First-principles data

At the HSE06 + SOC level, the junction between In₀.₁₂₅Al₀.₅₆₂₅Ga₀.₃₁₂₅N and AlN grown on GaN(0001) shows an E_c(AlN) - E_c(In₀.₁₂₅Al₀.₅₆₂₅Ga₀.₃₁₂₅N) of 1.108 eV, a calculated E_g(In₀.₁₂₅Al₀.₅₆₂₅Ga₀.₃₁₂₅N) of 3.778 eV and a calculated E_g(AlN) of 5.080 eV. According to r2SCAN+rVV10, NbN(10-10) [P-6m2] on top of CaTi₂O₄(001) [Cmcm] has an interfacial work of separation of 2.42 J/m², a smallest cross-interface atomic separation of 1.96 Å and a contact potential of 2.55 eV. According to r2SCAN+rVV10, ZnGeN₂(010) [Pna2₁] on top of HfO₂(100) [P4₂/nmc] has an interfacial work of separation of 1.50 J/m², a smallest cross-interface atomic separation of 1.72 Å and an interfacial dipole shift of 1.47 eV. According to r2SCAN with HSE06's opening, the amorphous SiO₂/largely crystalline HfO₂ stack with an Dy–Mg oxide layer, 50% Dy and 50% Mg (remark: a learned potential made the glass; 4f levels left out) has a calculated slab energy gap (E_c − E_v) of 4.938 eV. According to r2SCAN+rVV10, FePt(100) [P4/mmm] on top of SrSn₂As₂(0001) [R-3m] has an interfacial work of separation of 2.12 J/m², a smallest cross-interface atomic separation of 2.62 Å and a contact potential of 0.87 eV. According to r2SCAN+rVV10 with HSE06 band edges, R-3m PtCoO2(11-20) on I-42m Zr3GeO8(101) (remark: this method failed a lab check: a barrier's change between two metals on one substrate) has a Schottky barrier to the conduction band of 2.73 eV and a Schottky barrier to the valence band of 2.98 eV. At the DFT-HSE06 level, substitutional Hf on the Ge or Si site at the SiO₂/Si₀.₇₅Ge₀.₂₅(001) heterointerface (impurity sheet density 1.66×10¹⁴ cm⁻²) (remark: a lone dopant may differ; an idealized interface; this method failed its lab check) shows an E_seg (relative to bulk Si₀.₇₅Ge₀.₂₅) of -3.61 eV and a ΔV_dopant (electron energy, SiO₂ − Si₀.₇₅Ge₀.₂₅) of -0.03 eV. According to DFT-r2SCAN, Ga segregated at the SiO₂/Si(001) interface on the Si site, abrupt interface model (impurity sheet density 0.42×10¹⁴ cm⁻²) (remark: a nearly equal site gives another shift; an idealized interface; this method failed its lab check) has an energy of segregation from the silicon interior to the interface of -0.09 eV. According to r2SCAN+rVV10, Fd-3m Lu2Ti2O7(100) on Pca21 ZrO2(100) has an interfacial work of separation of 2.05 J/m², a smallest cross-interface atomic separation of 1.99 Å and an interfacial dipole shift of -0.18 eV. At the r2SCAN+rVV10 level, P63/mmc Hf(0001) on Pm-3m NbRh3(111) shows an interfacial work of separation of 5.19 J/m², a smallest cross-interface atomic separation of 2.55 Å and a contact potential of -0.40 eV. According to dielectric-dependent PBE0, amorphous Sr0.7Mg0.3O1 on GaN (remark: a learned potential made the glass) has a calculated gate dielectric bandgap of 4.633 eV. At the r2SCAN+rVV10 level, P63/mmc MoS2(0001) on Fm-3m SnTe(100) shows an interfacial work of separation of 0.38 J/m², a smallest cross-interface atomic separation of 3.51 Å and an interfacial dipole shift of 0.33 eV. According to DFT-r2SCAN, α-Ga₂O₃(0001) covered by TaGe₂ has an interfacial energy σ of 1.90 J/m². According to r2SCAN+rVV10, P63/mmc Nb2AlC(0001) on I41/amd Mo2N(100) has an interfacial work of separation of 4.65 J/m², a smallest cross-interface atomic separation of 2.09 Å and a contact potential of 0.75 eV. According to r2SCAN+rVV10, In(101) on LaAlO3(10−14) (rhombohedral perovskite structure) (remark: this method failed a lab check: a work of adhesion's change between two substrates) has an interfacial work of separation of 0.67 J/m², an adhesion energy W_ad (capped at twice the metal's surface energy) of 0.67 J/m² and a θ_c of 72 deg. At the r2SCAN+rVV10 level, YSi₂(11-20) [P6/mmm] on top of PtTe₂(0001) [P-3m1] shows an interfacial work of separation of 0.74 J/m², a smallest cross-interface atomic separation of 3.03 Å and a contact potential of -0.64 eV. At the r2SCAN+rVV10 level, ThN(100) [Fm-3m] on top of MgSc₂S₄(110) [Fd-3m] shows a smallest cross-interface atomic separation of 2.17 Å. According to DFT-r2SCAN, Sn-doped NiSi(010)/Si(001) interface (Sn on Si site) (impurity sheet density 1.69×10¹⁴ cm⁻²) (remark: an idealized interface; this method failed its lab check) has an n-type Schottky barrier Φ_Bn of 0.46 eV and a p-type Schottky barrier height of 0.32 eV. At the r2SCAN+rVV10 with HSE06 band edges level, SrBi₂O₄(100) [C2/m] on Li₃N(10-10) [P6/mmm] shows an E_v(SrBi₂O₄) - E_v(Li₃N) of -2.12 eV and an E_c(SrBi₂O₄) - E_c(Li₃N) of -0.60 eV. According to r2SCAN+rVV10, the interface between Ag(111) and HfGeO₄(112) has an interlayer distance at the interface of 1.83 Å. According to DFT-r2SCAN, TaGe2 on InP(110) has an interfacial energy σ of 0.94 J/m². At the r2SCAN+rVV10 level, Cu₃Al(100) [Pmmn] on top of YPO₄(110) [I4₁/amd] (remark: this method failed a lab check: work of separation) shows an interfacial work of separation of 0.63 J/m². At the r2SCAN+rVV10 level, F-43m ZnTe(100) on I-42m Cu2CdGeTe4(001) shows an interfacial work of separation of 0.91 J/m², a smallest cross-interface atomic separation of 2.56 Å and an interfacial dipole shift of 0.56 eV. At the r2SCAN with HSE06 band edges level, largely disordered Ba₃Ni deposited on HfO₂, interfacial oxygen 2 nm⁻² (remark: a learned potential made the glass; doubtful) shows a Schottky barrier to the valence band of 4.597 eV.